When the aqueous cleavage of the Si-O bond of SiF3-OGe(OH)3 (a cluster model of SiGe's oxide) by acid hydrolysis with H3O⁺ (3 further explicit waters, etchant at 1 mol/L, associative path) is calculated with ωB97M-V/SMD//B3LYP-D4 (remark: this method missed its lab check; probably too high, as the hydronium must stay beside the bond), the E$_{el}$(INT3, adduct) − E$_{el}$(separated reactants) is -29.6 kJ mol⁻¹, the electronic energy ΔE of transition state 4 (Si–O bond rupture) referenced to the free reactants is -24.0 kJ mol⁻¹ and the electronic energy of the post-reactive complex measured from the reactants at infinite separation is -29.5 kJ mol⁻¹.
We ran ωB97M-V/SMD//B3LYP-D4 on Si–O bond cleavage in SiF$_{3}$-OSi(OH)$_{3}$ (SiO$_{2}$ cluster model) by HF$_{2}$⁻ and NH$_{4}$⁺ in aqueous solution (3 more waters included explicitly, 1 mol dm⁻³ etchant with its components already associated, proceeds associatively) (remark: this method missed its lab check) and found that its E$_{el}$(INT3, adduct) − E$_{el}$(separated reactants) is -125.7 kJ mol⁻¹, its electronic energy ΔE of transition state 4 (Si–O bond rupture) referenced to the free reactants is -108.5 kJ mol⁻¹ and its electronic energy of the post-reactive complex measured from the reactants at infinite separation is -109.8 kJ mol⁻¹.
When the splitting of VO(OH)$_{2}$-OVO(OH)$_{2}$ (V$_{2}$O$_{5}$ model cluster) at the V–O bond by H$_{2}$O$_{2}$ (its O–O bond remaining unbroken) under aqueous conditions (3 added explicit waters, c(etchant) = 1 mol/L, via initial addition of the new group to the metal) is calculated with ωB97M-V/SMD//B3LYP-D4 (remark: this method missed its lab check; includes the metal's uptake of water; the metal may hold too few waters; forms with a further bridge, which can be much lower, were left out), the electronic energy of the third intermediate relative to the separated reactants (with the bond whole and a new group other than water on the metal) is -68.5 kJ/mol, the electronic energy of the fourth transition state (hydrogen transfer) relative to the isolated reactants is -38.2 kJ mol⁻¹, the electronic energy of the fourth intermediate relative to the separated reactants (with the bond whole and a new group other than water on the metal) is -51.1 kJ/mol, the electronic energy change from the separated reactants to the fifth transition state (vanadium–oxygen bond cleavage) is -36.8 kJ mol⁻¹ and the electronic energy of the post-reactive complex measured from the reactants at infinite separation is -58.8 kJ mol⁻¹.
When Si–N bond cleavage by F⁻ in the silicon nitride cluster model Si(OH)F$_{2}$-NHSiH$_{3}$ in aqueous solution (1 M etchant, 3 more waters treated explicitly, associative channel) is calculated with ωB97M-V/SMD//B3LYP-D4 (remark: this method missed its lab check), the E$_{el}$(INT3, adduct) − E$_{el}$(separated reactants) is -103.4 kJ mol⁻¹, the electronic energy ΔE of transition state 4 (Si–N bond rupture) referenced to the free reactants is -83.8 kJ mol⁻¹ and the electronic energy of the post-reactive complex measured from the reactants at infinite separation is -113.8 kJ mol⁻¹.